Al5 Co4 Pt1 (space group P4/mmm)
functional: HSE12s+SOC
calculated energy band gap: 0.00 eV

B2 La1 N2 Pt2 Y1 (space group P4mm)
functional: HSE12s
calculated energy band gap: 0.00 eV